Computed values

amorphous oxide of Ga and Zn in the atomic ratio 2:1, O atom (bonded to 2 Ga and 1 Zn at 1.80 to 1.91 Å), defect-free, melt-quenched sample 4 | HSE06 on r2SCAN geometries (remark: such values missed their lab check; a learned potential made the glass) | quadrupole coupling C_Q of ¹⁷O: 4.89 MHz
Mg-doped polar orthorhombic (Pca2_1) Hf0.5Zr0.5O2 with Mg on 3.12% of cation sites, compensating vacancies on 1.56% and uncompensated vacancies on 1.56% of the O sites, zero stress, single Zr16Hf15MgO62 SQS, homogeneous polarization switching via the tetragonal phase | LDA (remark: the same calculation in r2SCAN+rVV10 missed its lab check; real films switch at far lower fields) | intrinsic coercive field from the path's steepest slope (forward): 9.0 MV/cm | intrinsic coercive field from the path's steepest slope (backward): 10.2 MV/cm
Ir (space group Fm-3m), free-standing 2.15 nm diameter [110] nanowire, 69 atoms per repeat, 300 K, current along the wire | RPBE on rescaled r2SCAN geometries (remark: not checked against measurements) | ballistic conductance: 70.3 G₀ | ballistic conductance per cross-sectional area: 1.48 ×10¹⁵ S/m² | ratio to the bulk's ballistic conductance per area: 0.741 | ratio to the bulk's conductivity (at the same constant relaxation time): 0.465
amorphous oxide of In and Ga in the atomic ratio 1:1, O atom (bonded to 3 In; 3.19 Å from the defect) at an O vacancy holding one H (charge +1; as H on metal; the missing O was bonded to 3 In and 1 Ga; nearest metals In at 2.0 Å, In at 2.1 Å, Ga at 2.4 Å, In at 2.6 Å and In at 3.8 Å) | HSE06 on r2SCAN geometries (remark: such values missed their lab check; a learned potential made the glass) | quadrupole coupling C_Q of ¹⁷O: 5.05 MHz
monoclinic (P21/c) HfO2 with La on 3.12% of cation sites and H on 1.56% of anion sites, fully relaxed Hf31LaO63H supercell, one special quasi-random structure | LDA | mean static permittivity (at fixed strain): 17.8 | lowest principal static permittivity (at fixed strain): 14.6 | middle principal static permittivity (at fixed strain): 18.4 | highest principal static permittivity (at fixed strain): 20.2
amorphous In-Ga-Zn-O (In:Ga:Zn = 1:4:1), Ga atom (bonded to 4 O; to 5 O without the defect; 2.34 Å from the defect) at interstitial H (charge -1; as a hydroxyl; nearest metals Ga at 2.3 Å, Ga at 2.5 Å, Ga at 2.5 Å, Ga at 2.6 Å and Ga at 2.7 Å) | r²SCAN (remark: such values missed their lab check; a learned potential made the glass; it may ionize in a larger cell; metals trap two of the electrons, and in HSE06 such forms are almost never as stable as charge +1) | quadrupole coupling C_Q of ⁷¹Ga: -26.1 MHz | field-gradient asymmetry η: 0.78
monoclinic HfO2 (space group P21/c), C on O's site next to Mg on Hf's site, charge -1, spin 1/2, on the O site with 3 Hf at a mean 2.08 Å, about C1 symmetry, nucleus: O with 4 Hf at 2.15 to 2.22 Å, 2.65 Å from the atom with the most spin | HSE06 (remark: this charge is never the stable one; the sign means little, as η is near 1) | quadrupole coupling eQVzz/h of ¹⁷O: 0.94 MHz | field-gradient asymmetry η: 0.98
aqueous cleavage of the Si-N bond of Si(OSi(OH)3)(OH)2-NHSiH3 (a cluster model of nitride with silica on it) by HO2⁻ (keeping its O-O bond), plus 3 explicit H2O, etchant conc. 1 M, proceeding associatively | ωB97M-V/C-PCM//B3LYP-D4 (remark: this method missed its lab check; the change with temperature is unreliable; ωB97M-V's Si-N barriers are far below those from measured etch rates) | log10 of the Eyring rate per bond in s⁻¹ (80 °C, 1 mol/L of etchant): 6.5
borosilicate glass with four B to 15 Si (modelled as Si30B8O72), reaction Si-O + NH3 → Si-NH2 + H-O of one molecule with one Si-O bond, at one 1.61 Å bond picked as typical, with the attacked Si bonded to 4 O, and the leaving O to 2 Si at an angle of 144° to the bond | r2SCAN+rVV10 (remark: barely checked against measurements; the glass is a bond-switching model; probably about 0.2 eV too low, to judge by coupled cluster on molecules) | transition-state energy (relative to the free gas and the empty glass): 1.52 eV | activation barrier (from the molecule's lowest state beside the bond): 1.91 eV
surface reaction HCOOH* → HCO* + OH* on Ru(0001) precovered with 1.3 (Cp)/nm², in-plane cell area 1.59 nm² | r2SCAN+rVV10//rev-vdW-DF2 (remark: the same calculation in rev-vdW-DF2 missed its lab check on clean surfaces' barriers; an adsorbed state may be short-lived) | reverse activation barrier from the separately adsorbed products: 0.81 eV
single Na adatom supported on a MoS2 monolayer sheet | PBEsol (remark: the same calculation in r2SCAN+rVV10 missed its lab check on metal adatoms) | adsorption energy from the free atom (negative if bound): -1.118 eV
MgO (space group Fm-3m), Al on Mg's site next to Li on Mg's site, in its lowest form at each charge | HSE06 (remark: not checked against measurements) | lowest principal value of the elastic dipole (positive if it expands the crystal) (charge 0): -5.8 eV | middle principal value of the elastic dipole (positive if it expands the crystal) (charge 0): -4.7 eV | highest principal value of the elastic dipole (positive if it expands the crystal) (charge 0): -4.6 eV
aniline adsorbed on GaAs(100)-(2×2), ending in As dimers with one H each, molecularly adsorbed at 0.78 per nm² | RPBE-D3//r2SCAN+rVV10 (remark: not checked against measurements) | adsorption energy (negative if bound): -0.55 eV
monoclinic ZrO2 (space group P21/c), Os on Zr's site, charge 0, spin 1, about C1 symmetry, nucleus: Zr with 7 O at 2.04 to 2.31 Å, 3.41 Å from the atom with the most spin | r2SCAN on HSE06 geometries (remark: not checked against measurements) | quadrupole coupling eQVzz/h of ⁹¹Zr: -26.7 MHz
AlN (space group P63mc), Na on Al's site at the threading screw (c-type) dislocation, Burgers vector [0001], line along [0001], lowest core structure found, one defect per 10.0 Å of line | r²SCAN (remark: this method missed its lab check in Si) | binding energy to the dislocation (positive if they attract, charge -2): 3.64 eV | binding energy to the dislocation (positive if they attract, charge +1): 5.83 eV | binding energy to the dislocation (positive if they attract, charge 0): 4.94 eV | binding energy to the dislocation (positive if they attract, charge -1): 4.45 eV
the gas-phase ligand exchange WH3Cl2 + SiH4 → WH4Cl + SiH3Cl | ωB97X-D3(BJ) | reaction entropy at 298 K and 1 bar: 18.4 J/(mol K) | zero-point contribution to the reaction enthalpy: -0.5 kJ/mol
amorphous In-Ga-Zn oxide (In:Ga:Zn = 2:3:1), Zn atom (bonded to 5 O; to 4 O without the defect; 2.61 Å from the defect) at interstitial H (charge +1; as a hydroxyl; nearest metals Ga at 2.5 Å, Zn at 2.6 Å, Zn at 2.8 Å, In at 2.9 Å and In at 2.9 Å) | LAK on r2SCAN geometries (remark: such values missed their lab check; a learned potential made the glass) | quadrupole coupling C_Q of ⁶⁷Zn: 21.9 MHz
diffusion of the interstitial Cu along the Σ13 (320)[001] symmetric tilt grain boundary in rock-salt TiN | PBEsol (remark: not checked against measurements; a path might leave an antisite behind; may depend on the cell's width) | migration barrier (along [2-30]): 7.03 eV | migration barrier in the easiest direction minus the bulk's: 1.16 eV | migration barrier in the easiest direction minus the bulk's, plus the segregation energy: -5.74 eV
amorphous oxide of Ga and Zn in the atomic ratio 5:1, O atom (bonded to 2 Ga and 1 Zn; 3.43 Å from the defect) at an O vacancy holding one H (charge +1; as H on metal; the missing O was bonded to 3 Ga; nearest metals Ga at 1.8 Å, Ga at 1.8 Å, Ga at 2.0 Å, Zn at 2.9 Å and Ga at 3.0 Å) | LAK on r2SCAN geometries (remark: such values missed their lab check; a learned potential made the glass) | quadrupole coupling C_Q of ¹⁷O: 4.67 MHz
a shorted capacitor of wurtzite Al0.67Sc0.33N (0001) between Mo(110) electrodes, 8 cation planes thick, ordered alloy with zigzag chains of the rarer cation, bcc Mo strained to fit the film, abrupt single-domain model, with Al in place of all the outermost cations at its top interface, polarized toward the top interface | r2SCAN+rVV10 (remark: not checked against measurements) | shift of the top interface's electron barrier from the stoichiometric interface's: -0.07 eV
bare (111) surface of cubic bixbyite Y2O3, surface Y atom (bonded to 5 O, and to O of the adsorbate; 0.8 Å below the adsorbate-free surface's top heavy atom; one of 2 alike) beside reacted EtOH (split into C2H5O (on Y) and H (on O)), surface coverage 0.52 nm⁻² | HSE06 ΔSCF on r2SCAN+rVV10 geometries (remark: its lab check passed, but had no case like this; its calibration, in a metal, may not carry over; other products may be lower; less sure for a transition metal in a compound) | core-level Y 3d5/2 binding energy (from the vacuum level of the adsorbate-free surface, calibrated to one measured line): 161.18 eV
amorphous silicon oxycarbide with 9% C and no H (modelled as Si42C10O64), reaction Si-C + CH3OH → Si-OCH3 + H-C of one molecule with one Si-C bond, at one 1.95 Å bond picked as typical, with the attacked Si bonded to 2 O and 2 C, and the leaving C to 4 Si at angles of 96°, 103° and 127° to the bond | r2SCAN+rVV10 (remark: the glass is a bond-switching model) | zero-point correction to the energy of the molecule beside the bond before it reacts (relative to the free gas and the empty glass): 0.05 eV | zero-point correction to the transition-state energy (relative to the free gas and the empty glass): -0.02 eV | zero-point correction to the reaction energy (from the free gas and the empty glass): 0.14 eV
adsorbate-free Rh (111) facet, surface Rh atom (bonded to 9 Rh, and to Cl and W of the adsorbate; 0.1 Å above the adsorbate-free surface's top heavy atom) beside reacted WOCl4 (split into Cl2OW (on Rh) and 2 × Cl (on Rh)), surface coverage 1.01 nm⁻² | PBEsol ΔSCF on r2SCAN+rVV10 geometries (remark: its lab check passed, but had no case like this; other products may be lower) | core-level Rh 3d5/2 binding energy (from the Fermi level, calibrated to one measured line): 307.09 eV | core-level Rh 3d5/2 binding-energy shift (relative to the substrate's own line): -0.12 eV
Ge(111), with one H on each top Ge atom, etch step (*Ge)SiH(OH)2 + H2O(g) → *GeH + SiH(OH)3(g) (H2O breaking the last Si-Ge back bond), 1.25 nm² cell | rev-vdW-DF2//r2SCAN+rVV10 (remark: r2SCAN+rVV10 missed its lab check on barriers) | activation barrier (from the adsorbed state): 1.02 eV | transition-state energy (relative to the separated reactants): 0.62 eV | reverse barrier (from the adsorbed products): 1.48 eV
diffusion of the pair of substitutional Zn and a vacancy on Ru sites along the Σ5 (310)[001] symmetric tilt grain boundary in CsCl-type RuAl | RPBE (remark: not checked against measurements) | migration barrier (along [001]): 1.60 eV
SiH3SiH2 adsorbed on Co/Si-terminated CoSi(100) precovered with 3.2 Me-amd per nm², 1.56 nm² cell, Me-amd: N,N'-dimethylacetamidinate | RPBE//rev-vdW-DF2 (remark: the same calculation in rev-vdW-DF2 missed its lab check on clean surfaces; the layer has a lower arrangement that the search missed; the clean surface's cell may differ in width) | change in adsorption energy from the clean surface (positive if weaker): 2.31 eV
HfSiO4 (space group I41/amd), Sc on Hf's site, charge 0, spin 1/2, about C1 symmetry | r2SCAN on HSE06 geometries (remark: a lower, rearranged state exists) | net spin on all the Hf atoms: -0.02 electrons | net spin on all the O atoms: 1.04 electrons | net spin on all the Sc atoms: 0.00 electrons | net spin on all the Si atoms: -0.02 electrons
Si-H/NH-terminated β-Si3N4(0001) at 6.0 and 6.0 nm⁻² respectively, etch step (*N)2(*NH)SiH + HCl(g) → (*N)2SiHCl···*NH2 (HCl adding across the Si-N back bond (to *NH)), simulation cell of 1.50 nm² | r2SCAN+rVV10 (remark: not checked against measurements) | adsorption energy before reaction (negative if bound): -0.31 eV
a bilayer of SnSSe (S-Sn-Se from the bottom) on PtSe2 midway between AbC AbC and AbC BcA stacking, sites lettered from the bottom, anions in capitals, strained to a common lattice | HSE06-D3(BJ) on r2SCAN+rVV10 geometries (remark: not checked against measurements; sensitive to the layer spacing, which this method didn't relax) | energy relative to AbC AbC stacking: 41.81 meV per unit cell
first transition state in the aqueous cleavage of the B-O bond of B(OH)2-OSi(OH)3 (a cluster model of borosilicate glass) by water, 1 further explicit water, in pure water, associative path; at this point: B-O forms | B3LYP-D4/C-PCM | B-O distance (bond to the leaving group): 1.408 Å | magnitude of the imaginary frequency: 202 cm-1 | B-O distance (forming bond): 1.932 Å | angle between the forming bond and the bond to the leaving group: 101 degrees
Pd2In (space group Pnma) | RPBE + Boltzmann transport (remark: the same calculation in r2SCAN missed its lab check) | phonon-limited resistivity at 373 K (along a): 36.3 μΩ cm | phonon-limited resistivity at 373 K (along b): 14.9 μΩ cm | phonon-limited resistivity at 373 K (along c): 10.6 μΩ cm | phonon-limited resistivity at 373 K (averaged over directions): 15.9 μΩ cm
the reaction 20 Mo(s) + MoCp2Cl2(g) → MoCl2(s) + 10 Mo2C(s) + 5 H2(g) | r2SCAN+rVV10//rev-vdW-DF2 (remark: this method missed its lab check, putting depositions too far uphill) | electronic reaction energy: -6.67 eV | reaction free energy with each gas at 1 bar (200 °C): -10.02 eV | reaction free energy with each gas at 1 bar (300 °C): -10.44 eV | reaction free energy with each gas at 1 bar (400 °C): -10.88 eV